First-principles data

Within r²SCAN, tetragonal La$_2$PtCu$_3$Ge$_4$ in P$\bar{4}$m2, No. 115 is found to have a C$_{abs}$/V of a small sphere in water (400–700 nm) of 18 μm²/μm³ and a C$_{abs}$/V of a small sphere in water (700–1350 nm) of 6.8 μm²/μm³. Within r²SCAN, ScSb2 in Pnma is found to have a C$_{abs}$/V of a small sphere in water (400–700 nm) of 10 μm²/μm³ and a C$_{abs}$/V of a small sphere in water (700–1350 nm) of 4.3 μm²/μm³. trigonal Hf$_3$PtCu$_2$ in P$\bar{3}$m1, No. 164 was studied in r²SCAN, where its C$_{abs}$/V of a small sphere in water (400–700 nm) equals 24 μm²/μm³ and its C$_{abs}$/V of a small sphere in water (700–1350 nm) equals 5.1 μm²/μm³. Within r²SCAN, TiV2Co9 in P4/mmm is found to have a C$_{abs}$/V of a small sphere in water (400–700 nm) of 7.4 μm²/μm³ and a C$_{abs}$/V of a small sphere in water (700–1350 nm) of 2.6 μm²/μm³. orthorhombic Ca$_3$Ir in Pnma, No. 62 was studied in r²SCAN, where its C$_{abs}$/V of a small sphere in water (400–700 nm) equals 25 μm²/μm³ and its C$_{abs}$/V of a small sphere in water (700–1350 nm) equals 7.5 μm²/μm³. tetragonal HfTi$_2$Nb in P4/mmm, No. 123 was studied in r²SCAN, where its C$_{abs}$/V of a small sphere in water (400–700 nm) equals 15 μm²/μm³ and its C$_{abs}$/V of a small sphere in water (700–1350 nm) equals 4.6 μm²/μm³. SrPdSn in C2/m was studied in r²SCAN, where its C$_{abs}$/V of a small sphere in water (400–700 nm) equals 29 μm²/μm³ and its C$_{abs}$/V of a small sphere in water (700–1350 nm) equals 5.8 μm²/μm³. cubic AgPt$_2$S$_4$ in Fd$\bar{3}$m, No. 227 was studied in r²SCAN, where its C$_{abs}$/V of a small sphere in water (400–700 nm) equals 12 μm²/μm³ and its C$_{abs}$/V of a small sphere in water (700–1350 nm) equals 9.0 μm²/μm³. Within r²SCAN, tetragonal SrMgRh in P4/nmm, No. 129 is found to have a C$_{abs}$/V of a small sphere in water (400–700 nm) of 23 μm²/μm³ and a C$_{abs}$/V of a small sphere in water (700–1350 nm) of 6.4 μm²/μm³. Within r²SCAN, cubic NiAlP in F$\bar{4}$3m, No. 216 is found to have a C$_{abs}$/V of a small sphere in water (400–700 nm) of 5.9 μm²/μm³ and a C$_{abs}$/V of a small sphere in water (700–1350 nm) of 3.4 μm²/μm³. Within r²SCAN, monoclinic Y$_2$Pt$_6$Si in C2/m, No. 12 is found to have a C$_{abs}$/V of a small sphere in water (400–700 nm) of 14 μm²/μm³ and a C$_{abs}$/V of a small sphere in water (700–1350 nm) of 4.4 μm²/μm³. Within r²SCAN, tetragonal Dy$_2$Pd$_2$In in P4/mbm, No. 127 is found to have a C$_{abs}$/V of a small sphere in water (400–700 nm) of 19 μm²/μm³ and a C$_{abs}$/V of a small sphere in water (700–1350 nm) of 6.4 μm²/μm³.